First-principles data

Ca2BiCrO6 (Cmc2_1, #36) | r2SCAN+U (remark: the magnetic order is undecided) | magnetic moment per atom 0.10 μB per atom
ZrGaGe (I41/amd) | DFT (r2SCAN) | magnetic moment per atom 0.00 μB per atom
wurtzite-derived manganese germanium nitride | r2SCANh | magnetic moment per atom 0.00 μB per atom
YAlSi (Cmcm, #63) | DFT (r2SCAN) | magnetic moment per atom 0.00 μB per atom
BiIrS (P2_13, #198) | r2SCAN+rVV10 | magnetic moment per atom 0.00 μB per atom
LaNiTeO6 (P312) | DFT (r2SCAN) (remark: the magnetic order is undecided) | magnetic moment per atom 0.11 μB per atom
Fe3Rh3Ge2 (Pmmm, #47) | DFT (r2SCAN) | magnetic moment per atom 1.31 μB per atom
Be15SnTe8S8 (C2, #5) | r2SCANh | magnetic moment per atom 0.00 μB per atom
Fe3Al13 (R3c, #161) | DFT (r2SCAN) | magnetic moment per atom 0.00 μB per atom
LuInO3 (P63cm) | DFT (r2SCAN) | magnetic moment per atom 0.00 μB per atom
Cu4Rh4(TeO4)(SO4)7 (Cm, #8) | hybrid DFT (HSE06) | magnetic moment per atom 0.00 μB per atom
LaAuCd (P-62m, #189) | DFT (r2SCAN) | magnetic moment per atom 0.00 μB per atom
Sr2La2O5 (C2/c) | DFT (r2SCAN) | magnetic moment per atom 0.00 μB per atom
Sc6Pd7Ga16 (Fm-3m, #225) | DFT (r2SCAN) | magnetic moment per atom 0.00 μB per atom
BaMg2Ag3 (Cmcm, #63) | DFT (r2SCAN) | magnetic moment per atom 0.00 μB per atom
CsSbSe2 (P2_1/c, #14) | DFT (r2SCAN) | magnetic moment per atom 0.00 μB per atom